Calculated properties

* In2TeS4 (C2/m, #12), -2.25% (001) biaxial strain, out-of-plane dimension fixed: PBEsol+D3(BJ) (remark: doubtful: it relaxed to a cell whose proportions differ from the given one's by over 8%) calculated bandgap energy 0.73 eV
* Hg3PbS3Te (Pmn2_1, #31): DFT-LDA electron band mass 0.32 m_0
* SrAuGa3 (I4mm, #107): DFT-LDA electronic DOS in a window of about ±0.2 eV centered on the Fermi energy 0.336 states/eV per atom
* 4H-ZnS (P63mc): r2SCAN meta-GGA εs 8.5; vs lab value: ZnS (zincblende, F-43m): static permittivity 8.1
* Hf3S2SeTe3 (R3, #146), (0001) biaxial strain, ε = -3%: r²SCAN+D3(BJ) strain component in the direction normal to (0001) 1.477 %
* ZrTi2AgIn2 (I4/mmm, #139): r²SCAN+SOC formation energy per atom -0.18 eV/atom
* Ta2AlSn3 (Fmm2): HSE06 hybrid DFT transverse sound velocity vt of the polycrystalline aggregate 2.439 km/s, Debye temperature derived from elastic moduli 288.4 K
* Fr2MnCdBrCl5 (Cm, #8): DFT (PBEsol) electron band mass 3.15 m_0
* MgZn3Te4 (P-43m, #215), (110) biaxial strain, ε = +1.5%: DFT (PBEsol) wavenumber of the lowest-lying optical phonon at the Brillouin zone centre (negative if imaginary) 52.81 cm^-1
* Ba4Au2AsP (P2/m, #10): DFT (PBEsol) V/N 35.3 Å³/atom
* VNbW2C2 (Pm): HISS calculated bandgap energy 0.00 eV
* In2SbTe (P4/mmm, #123): HISS elastic stiffness c13 27.04 GPa, elastic stiffness c33 116.4 GPa, elastic stiffness c44 26.47 GPa, VRH Poisson's ratio 0.278, longitudinal wave velocity of the polycrystalline aggregate 3.684 km/s, transverse sound velocity vt of the polycrystalline aggregate 2.043 km/s
* Rh2In2Sn (P-3m1, #164): mBEEF V/N 18.9 Å³/atom
* TiMo2Ru (I4/mmm, #139), in the unit cell of TiTa2Ru: WC electronic DOS in a window of about ±0.2 eV centered on the Fermi energy 0.622 states/eV per atom
* Al3Rh3Ni2PdZn3 (Imm2, #44): MACE-MPA-0 (machine-learned potential) (remark: doubtful: the cell and its end members may not have kept one structure) mixing enthalpy with respect to F-43m AlRhPdZn and F-43m AlRhNiZn 0.579 meV atom⁻¹
* Ni3Sb (P6_3/mmc, #194): DFT-LDA formation energy per atom -0.11 eV/atom; vs lab value: Ni3Sb (δ, Pmmn): formation enthalpy -75.3 kJ/mol
* InGa2PSb2 (P3m1, #156), under 4 GPa pressure: DFT (PBEsol) V/N 25.8 Å³/atom
* LaYAgAl (P4mm, #99): r2SCAN meta-GGA (ρλ)_ab 16.82 10⁻¹⁶ Ω m², ρ × λ parallel to the c axis 21.45 10⁻¹⁶ Ω m²
* Ba2Zn4Al2SiGe (Amm2, #38), -0.75% strain applied along the [001] axis: r2SCAN meta-GGA V/N 21.7 Å³/atom
* LaZr2Ga2 (Fmmm, #69): PET-OMAD-S (machine-learned potential) V/N 22.7 Å³/atom
* AlHfTaO6 (P4_2nm, #102): r²SCAN+D3(BJ)-ATM V/N 11.0 Å³/atom
* Sr2Ag3Al (Cm): DFT (PBEsol) compression modulus 49 GPa
* Cs3LaY2S6 (Cm, #8): HSE06 hybrid DFT (remark: doubtful: it includes the strain energy of another functional's geometry) formation energy per atom -2.02 eV/atom
* MgPt2In (P4/mmm, #123): PET-MAD-S 1.6 (machine-learned potential) elastic stiffness c44 67.64 GPa, VRH Poisson's ratio 0.328, longitudinal wave velocity of the polycrystalline aggregate 3.969 km/s, transverse sound velocity vt of the polycrystalline aggregate 2.008 km/s, Debye temperature derived from elastic moduli 263.1 K